Simulation summary

- orthorhombic Li4TaN3 (Ibca): r²SCAN distance to the next valence band 0.05 eV
- tetragonal RbNdSe4 (P4/nbm): r²SCAN+rVV10 distance to the next valence band 0.68 eV
- KNi2Se3 (R-3m): r²SCAN distance to the next valence band 0.03 eV
- rhombohedral Fr2NaAlF6 (R-3m): r²SCAN distance to the next valence band 0.00 eV
- Al2SnTe (I-42d): r²SCAN+rVV10 distance to the next valence band 0.00 eV
- C18H12Br2 (P21/c): r²SCAN+rVV10 distance to the next valence band 0.00 eV
- monoclinic Tl3CeF7 (Cm): r²SCAN distance to the next valence band 0.03 eV
- Cs2CdH4 (Pnma): r²SCAN distance to the next valence band 0.00 eV
- monoclinic SrZr(PO4)2 (C2/m): r²SCAN distance to the next valence band 0.15 eV
- monoclinic C4H6B12Cs2I12N2 (C2/m): r²SCAN+rVV10 distance to the next valence band 0.09 eV
- tetragonal Fr2AsOF5 (I4mm): r²SCAN distance to the next valence band 0.00 eV
- monoclinic RbNa3Ag2As2 (Pm): r²SCAN+rVV10 distance to the next valence band 0.14 eV
- C11H14N4O7 (P-1): r²SCAN+rVV10 distance to the next valence band 0.30 eV
- orthorhombic Sr2Ga2F10·H2O (Cmce): r²SCAN distance to the next valence band 0.00 eV
- Ca3Ce2ZrP6 (C2/m): r²SCAN distance to the next valence band 0.00 eV
- InGaO3 (R-3): r²SCAN distance to the next valence band 0.03 eV
- cubic Ra2OsO6 (Fm-3m): r²SCAN distance to the next valence band 0.00 eV
- triclinic C30H22N2 (P-1): r²SCAN+rVV10 distance to the next valence band 0.80 eV
- I-Cu2WS4: r²SCAN+rVV10 distance to the next valence band 0.01 eV
- Ni2In-type CaH2: r²SCAN distance to the next valence band 2.11 eV
- monoclinic C6H5NO4S (P2_1/c): r²SCAN+rVV10 distance to the next valence band 0.00 eV
- triclinic C12H9BrN2O2S (P-1): r²SCAN+rVV10 distance to the next valence band 0.24 eV
- FrNO2 (P3121): r²SCAN distance to the next valence band 0.07 eV
- triclinic C15H17Cl2NO2 (P-1): r²SCAN+rVV10 distance to the next valence band 0.08 eV